* Zn3Sc (Cmcm): r2SCAN mean Sc Bader volume 11.6 Å3, mean Zn Bader volume 17.7 Å3
* SrTl3Cs3I8 (R-3m): r2SCAN+rVV10 mean Cs Bader volume 41.0 Å3, mean Tl Bader volume 34.6 Å3, mean Sr Bader volume 20.8 Å3, mean I Bader volume 56.4 Å3
* Zn4Ag5 (I4/mmm): r2SCAN mean Ag Bader volume 17.6 Å3, mean Zn Bader volume 13.5 Å3
* Hf3Ge (P42/n): r2SCAN mean Hf Bader volume 19.0 Å3, mean Ge Bader volume 24.0 Å3
* C10H9Cl3IO4S4 (P-1): r2SCAN+rVV10 mean C Bader volume 9.6 Å3, mean H Bader volume 5.9 Å3, mean O Bader volume 16.6 Å3, mean S Bader volume 23.5 Å3, mean I Bader volume 43.8 Å3, mean Cl Bader volume 21.2 Å3
* Rh3Fe (I4/mmm): r2SCAN mean Fe Bader volume 9.9 Å3, mean Rh Bader volume 14.7 Å3
* Ca2YPt3 (Cmmm): r2SCAN mean Ca Bader volume 12.7 Å3, mean Y Bader volume 14.0 Å3, mean Pt Bader volume 28.8 Å3
* TbFe3(BO3)4 (P3121): r2SCAN+U mean Tb Bader volume 13.9 Å3, mean Fe Bader volume 7.6 Å3, mean B Bader volume 1.5 Å3, mean O Bader volume 13.0 Å3
* Ga6SnTe10 (C2): r2SCAN+rVV10 mean Ga Bader volume 17.1 Å3, mean Sn Bader volume 27.2 Å3, mean Te Bader volume 40.8 Å3
* NpSi2 (I41/amd): r2SCAN mean Np Bader volume 20.8 Å3, mean Si Bader volume 18.1 Å3
* Ge2TeSe (R3m): r2SCAN+rVV10 mean Ge Bader volume 22.1 Å3, mean Te Bader volume 31.9 Å3, mean Se Bader volume 31.2 Å3
* Pt3Mg2Sr (P6/mmm): r2SCAN mean Sr Bader volume 19.0 Å3, mean Mg Bader volume 5.7 Å3, mean Pt Bader volume 28.7 Å3
* half-Heusler FeVSb: r2SCAN mean Fe Bader volume 14.4 Å3, mean Sb Bader volume 23.9 Å3
* TaNb3Mo4 (Pmmm): r2SCAN mean Ta Bader volume 15.7 Å3, mean Nb Bader volume 15.0 Å3, mean Mo Bader volume 18.1 Å3
* MnMgCl6 (C2): r2SCAN+U+rVV10 mean Mg Bader volume 5.3 Å3, mean Mn Bader volume 8.3 Å3, mean Cl Bader volume 28.4 Å3
* Zn7Pt4La3 (C2/m): r2SCAN mean La Bader volume 20.7 Å3, mean Pt Bader volume 25.0 Å3, mean Zn Bader volume 15.1 Å3
* La2Ru2Ir3B4 (Fmmm): r2SCAN mean La Bader volume 19.3 Å3, mean Ru Bader volume 15.4 Å3, mean Ir Bader volume 18.7 Å3, mean B Bader volume 8.2 Å3
* KCaSiO4H (P21): r2SCAN mean K Bader volume 17.3 Å3, mean Ca Bader volume 12.7 Å3, mean H Bader volume 1.3 Å3, mean Si Bader volume 2.9 Å3, mean O Bader volume 16.8 Å3
* Sr3Nb5O15 (P4/mbm): r2SCAN mean Sr Bader volume 17.1 Å3, mean Nb Bader volume 9.1 Å3, mean O Bader volume 14.0 Å3
* ScAs3O9 (Cc): r2SCAN mean Sc Bader volume 8.5 Å3, mean As Bader volume 8.0 Å3, mean O Bader volume 17.3 Å3
* AuTa2 (Fmmm): r2SCAN mean Ta Bader volume 16.4 Å3, mean Au Bader volume 19.9 Å3
* ZrSc3N3 (I-43m): r2SCAN mean Sc Bader volume 10.0 Å3, mean Zr Bader volume 20.6 Å3, mean N Bader volume 14.1 Å3
* Ni9WSi2 (P4/mmm): r2SCAN mean W Bader volume 13.1 Å3, mean Ni Bader volume 10.5 Å3, mean Si Bader volume 11.2 Å3
* C13H8CuN7S (P21/m): r2SCAN+rVV10 mean Cu Bader volume 13.1 Å3, mean C Bader volume 9.4 Å3, mean N Bader volume 14.7 Å3, mean H Bader volume 5.8 Å3, mean S Bader volume 27.7 Å3